We ran DFT-PBE on the (11-20) surface of HfMoN2 (space group P-6m2) (4.4 Å film) and found that its E_vac − E_CBM is 3.39 eV.

We ran HSE06@PBE on a RbLiF2(001) slab (space group No. 15) (7.7 Å thick film) and found that its E_vac − E_CBM is 0.76 eV.

We ran HSE06@PBE on a neutral S monovacancy (V_S) in a sheet of SnGeS4 (24-atom supercell) (remark: doubtful) and found that its E_vac − E_CBM is 5.16 eV.

When the (11-20) surface of Al3NPAs (space group P3m1) (7.3 Å film) is calculated with HSEsol, the E_vac − E_CBM is 3.72 eV.

We ran vdW-DF-cx on a sheet of Bi2InSbS2Te4 (space group Pm) (1 layer) (remark: doubtful) and found that its E_vac − E_CBM is 4.52 eV.

As measured, Na3Sb (P63/mmc) has an electron affinity of 2.1 eV. We ran SCAN on a Na3As-type Na3Sb(0001) slab (9.5 Å thick film) and found that its E_vac − E_CBM is 1.92 eV.

We ran DFT-r2SCAN on a chalcopyrite ZnSiP2(110) slab (space group No. 122) (5.7 Å thick film) and found that its E_vac − E_CBM is 5.20 eV.

Experiment gives SnO2 (P42/mnm) an electron affinity of 4.9 eV. When a rutile SnO2(001) slab (4.8 Å thick film) is calculated with DFT-PBEsol, the E_vac − E_CBM is 5.71 eV.